| formula | system | functional | remark | Cl 2p3/2 binding energy plus the adsorbate-free surface's work function minus the 2p3/2 binding energy of Cl bonded to Al in gaseous AlCl₃ [eV] |
|---|---|---|---|---|
| bare Ir(111) | Cl atom (bonded to Al, and to Ir of the surface; one of 2 alike) of intact adsorbed AlCl3, coverage 0.98 per nm² | PBEsol ΔSCF on r2SCAN+rVV10 geometries | not checked against measurements | -2.30 |